Simulation summary

According to r2SCAN meta-GGA, a random solid solution of Gd₀.₇₅Er₀.₂₅PdSi [Pmmn] has a mean sizes of spin moments in atomic spheres without the 4f moments of Er (Gd) of 7.07 μB.
According to r2SCAN meta-GGA, a random solid solution of Gd₀.₅Er₀.₅PdSi [Pmmn] has a mean sizes of spin moments in atomic spheres without the 4f moments of Er (Gd) of 7.06 μB.
According to r2SCAN meta-GGA, a random solid solution of Gd₀.₂₅Er₀.₇₅PdSi [Pmmn] has a mean sizes of spin moments in atomic spheres without the 4f moments of Er (Gd) of 7.06 μB.